KCdInCl₆ in P312, No. 149, at the lattice parameters of RbCdInCl₆ by r2SCAN → bulk modulus 12 GPa